{"formula": "CaAl₂SiN₄", "sg": "P3₁21, trigonal", "xc": "r2SCAN", "formation energy per atom [eV atom⁻¹]": -1.5}
{"formula": "Rb₃SrIO₆", "sg": "C2/c, monoclinic", "xc": "r2SCAN", "formation energy per atom [eV atom⁻¹]": -1.6}
{"formula": "CaAcAlHfO6", "sg": "Pc", "xc": "r2SCAN", "formation energy per atom [eV atom⁻¹]": -3.6}
{"formula": "TlVO₃", "sg": "P2₁/m, monoclinic", "xc": "r²SCAN+rVV10", "formation energy per atom [eV atom⁻¹]": -2.1}
{"formula": "BaHfSeS₂", "sg": "Pnma, orthorhombic", "xc": "r2SCAN", "formation energy per atom [eV atom⁻¹]": -2.1}
{"formula": "Gd₈Fe₇O₂₄", "sg": "P1̄, triclinic", "xc": "r2SCAN", "formation energy per atom [eV atom⁻¹]": -2.7}
{"formula": "ZrSn₂Te₄", "sg": "Pbam, orthorhombic", "xc": "r²SCAN+rVV10", "formation energy per atom [eV atom⁻¹]": -0.6}
{"formula": "Mg2HfSn2Se8", "sg": "P43", "xc": "r²SCAN+rVV10", "formation energy per atom [eV atom⁻¹]": -0.9}
{"formula": "Sr₂SbO₂(PO₄)", "sg": "P2₁, monoclinic", "xc": "r2SCAN", "formation energy per atom [eV atom⁻¹]": -2.7}
{"formula": "Ti8B4C5", "sg": "Pmmm", "case": "no spin", "xc": "r2SCAN", "formation energy per atom [eV atom⁻¹]": -1.0}
{"formula": "IrAg₇₁Al₈", "sg": "P4/m, tetragonal", "xc": "r2SCAN", "formation energy per atom [eV atom⁻¹]": 0.0}
{"formula": "ZnCoP₂S₆", "sg": "P2₁, monoclinic", "xc": "r²SCAN+rVV10", "formation energy per atom [eV atom⁻¹]": -0.4}
{"formula": "Sr₂Pb₂TeSe₃", "sg": "I4/mmm, tetragonal", "xc": "r²SCAN+rVV10", "formation energy per atom [eV atom⁻¹]": -1.5}
{"formula": "ZnB₆N₆", "sg": "P6̄2m, hexagonal", "xc": "r2SCAN", "formation energy per atom [eV atom⁻¹]": -1.2}
{"formula": "BaScIr", "sg": "P4/nmm, tetragonal", "xc": "r2SCAN", "formation energy per atom [eV atom⁻¹]": -0.6}
{"formula": "K2Zn13Te14", "sg": "P-4m2", "xc": "r2SCAN", "formation energy per atom [eV atom⁻¹]": -0.6}